r2SCAN+rVV10 run on thallium antimonide (TlSb) (F-43m, #216) finished: density = 7.34 g/cm3, cohesive energy (E_coh) = 2.42 eV per atom, DOS at E_F = 0.074 per eV per atom
r2SCAN+U fit to orders run on Mn3FeV2F12 (P2), transition: Curie finished: mean-field Curie temperature from energy mapping = 51 K, Curie-Weiss temperature from energy mapping = -25 K, spin-wave bandwidth (total-energy mapping method) = 10 meV, D_sw (energy-mapping method) = 23 meV Å²
r2SCAN+rVV10 run on Ba2CaIrO6 (Fm-3m) finished: density = 6.91 g/cm3, cohesive energy (E_coh) = 5.59 eV per atom
r²SCAN run on YAu3O6 (Pmmn, #59) finished: magnetic moment per atom = 0.00 μB per atom